DFT results

## Cu2Pd3O8 [C2/m]
r2SCAN+U results
K0: 145 GPa

## Ag7Co7Au6Rh6O26 [R-3]
r2SCAN+U results
calculated band gap: 0.88 eV

## Ag2Ti2VO6(PO4) [P2_1]
r2SCAN+rVV10 results
average volume per atom: 12.0 Å3/atom

## Sc2B2N [R-3m]
r²SCAN results
rigidity modulus: 181 GPa
modulus of elasticity: 418 GPa

## NbReTe4 (niobium rhenium telluride) [Pmma]
r2SCAN+rVV10 results
formation energy: -0.32 eV/atom

## Re3Ru2OsB9 (rhenium ruthenium osmium boride) [R3m]
r²SCAN results
net magnetic moment μ: 0.00 μB per atom

## TlCu3Sc2S5 (thallium copper scandium sulfide) [Cmcm]
HSE06 results
calculated Eg^dir: 2.07 eV

## Ag2Sc3AsTe4 [R-3m]
r2SCAN+rVV10, at 300 K with vibrations results
equilibrium volume at 300 K (r2SCAN + phonons): 25.13 Å3/atom